Computed values

Task: estimate the MS2 result for Ta₄Cr₃WN₈ (P-6m2).
Answer: total magnetic moment per atom 0.25 μB per atom